DFT results

Within r2SCAN, N at the Σ17 (410)[001] symmetric tilt grain boundary in fcc Cu (interstitial, 3.79 solute atoms per nm²) is found to have a shortest N-Cu contact of 1.87 Å, a N solute Bader net charge of -1.26 e and a grain boundary expansion relative to the clean boundary, measured along the boundary normal of 0.20 Å.